Simulation summary

NbTaC2 [R-3m, no. 166], neutral H_i, 28-atom host supercell by PBEsol => greatest distance moved by any host atom 0.154 Å
LaAg2 [Fd-3m], neutral Ag interstitial, 24-atom cell by PBEsol => greatest distance moved by any host atom 0.956 Å
WTaS3Te [P3m1, no. 156], neutral W_i, 24-atom host supercell by rev-vdW-DF2 => greatest distance moved by any host atom 3.046 Å
InP, neutral Cu_i, 32-atom host supercell by r2SCAN => greatest distance moved by any host atom 0.067 Å
ZnCdSe2 [P3m1, no. 156], neutral Zn_i, 32-atom host supercell by PBEsol => greatest distance moved by any host atom 0.206 Å
chalcopyrite AgAlS2 [I-42d], neutral S vacancy, 32-atom cell by PBE => greatest distance moved by any host atom 1.209 Å
GaAlAs2 [R3m], neutral Ga interstitial, 32-atom cell by PBE => greatest distance moved by any host atom 0.182 Å
CsCl-type CsBr, neutral Li_i, 32-atom host supercell by PBEsol => greatest distance moved by any host atom 0.522 Å
AlGa2As3 [Cm, no. 8], neutral O_i, -1.6% biaxial strain in the (10-10) plane (cubic {211}), 24-atom supercell by PBE => greatest distance moved by any host atom 0.430 Å
ZrHfS2Te2 [Pm, no. 6], neutral H_i, 24-atom host supercell by r2SCAN+D3(BJ) => greatest distance moved by any host atom 0.135 Å
ZrSiC2 [Pmc21, no. 26], neutral V_C (4-fold site), 32-atom host supercell by PBE => greatest distance moved by any host atom 0.136 Å
GeSi7 [P-4m2, no. 115], neutral Ge_i, biaxial ε∥ = -3% on (001), 32 atoms/cell by PBE => greatest distance moved by any host atom 1.386 Å
In6Au6Zr3Hf [Fmm2, no. 42], neutral Zr_i, 32-atom host supercell by PBE => greatest distance moved by any host atom 0.690 Å
ThO2 [Pnma, no. 62], neutral Li_i, 24-atom host supercell by r2SCAN => greatest distance moved by any host atom 0.294 Å
Li3PS2Se2 [Fmm2, no. 42], neutral Se_S, 32-atom host supercell by PBE => greatest distance moved by any host atom 0.137 Å
Bi2Mg2Ba [P-3m1, no. 164], neutral F_i, biaxial ε∥ = +1.5% on (0001), 30 atoms/cell by PBE => greatest distance moved by any host atom 0.243 Å
Cr2Te3 [R-3, no. 148], neutral Te_i, 30-atom host supercell by LDA => greatest distance moved by any host atom 2.963 Å
AlGaSc2N4 [P3m1, no. 156], neutral N_i, 32-atom host supercell by PBEsol => greatest distance moved by any host atom 0.240 Å
Zn3Cd2MgO6 [Cm, no. 8], neutral O_i, 36-atom host supercell by r2SCAN => greatest distance moved by any host atom 0.810 Å
SiC [I-4m2, no. 119], neutral Li_i, biaxial ε∥ = +1% on (001), 32 atoms/cell by PBEsol => greatest distance moved by any host atom 0.089 Å
AuK5PAs [P63mc, no. 186], neutral V_As, 32-atom host supercell by LDA => greatest distance moved by any host atom 0.479 Å
Zn5S3Se2 [Cm, no. 8], neutral Se_i, 30-atom host supercell by PBE => greatest distance moved by any host atom 1.212 Å
Nb2CN [P3m1, no. 156], neutral H_i, 36-atom host supercell by r2SCAN => greatest distance moved by any host atom 0.123 Å
SnGeO4 [P-3m1, no. 164], neutral H_i, 24-atom host supercell by rVV10 => greatest distance moved by any host atom 0.352 Å